First-principles data

Formula; Method; Remark; Result
Pt(001) on GeO2(110) (rutile structure); r2SCAN+rVV10 with HSE06 band edges; -; φ_Bn 1.02 eV
NbZn3 on GaN(0001); r2SCAN with HSE06 band edges; this method failed its lab check; "φ_Bn 1.14 eV; φ_Bp 2.01 eV"
Ca on a Ga2AsP(110) substrate; r²SCAN; -; interfacial energy γ -3.05 J/m2
monoclinic SrBi2O4(100)/monoclinic Cu2GeS3(010); r2SCAN+rVV10 with HSE06 band edges; -; "ΔE_v (SrBi2O4 relative to Cu2GeS3) -1.35 eV; ΔE_c (SrBi2O4 relative to Cu2GeS3) 0.96 eV"
Nb2AlC on a ZnO(0001) substrate; r2SCAN with HSE06 band edges; this method failed its lab check; "φ_Bn 0.01 eV; φ_Bp 2.49 eV"
amorphous AlO1.29N0.14/Si3Ge insulator-semiconductor interface; dielectric-dependent PBE0; "a learned potential made the glass; this method failed its lab check"; computed E_g of the dielectric 6.480 eV
Nb4N5 on a GaN(0001) substrate; r²SCAN; -; interfacial energy γ 0.96 J/m2
trigonal CaCd2Sb2(10-11) on cubic AlSb(110); r2SCAN+rVV10; -; "work of interfacial separation 0.43 J/m2; shortest interfacial contact distance 2.58 Å; interfacial dipole -0.85 eV"